Crystal, Space group, Case, Method, Remark, Triple acceptor level (3−/2−) above Ev [eV], Triple acceptor level (3−/2−) below Ec [eV], Transition level (4−/3−) above Ev [eV], Transition level (4−/3−) below Ec [eV]
α-AlF3, No. 167, As incorporated on the Al sublattice, DD-RSH-CAM, the host's gap may be too wide, 13.44, 2.08, 14.43, 1.08